DFT results

## atomic H adsorbed on Si-terminated NbSi2(10-12) precovered with 16.9 Nb per nm², 1.53 nm² cell
rev-vdW-DF2 results
remark: the surface itself rearranges; the layer rearranges into a lower form than its reference; an adsorbed state may be short-lived; the layer is metastable
net Bader charge on the adsorbate: -0.57 e
work function change on adsorption: -0.01 eV
highest harmonic wavenumber of the adsorbate: 1142 cm-1

## NH2NH on Ru(0001) with 1.9 preadsorbed MeCp ligands per nm², cell cross-section 1.59 nm^2
rev-vdW-DF2 results
net Bader charge on the adsorbate: -0.32 e
work function change on adsorption: -0.31 eV
highest harmonic wavenumber of the adsorbate: 3330 cm-1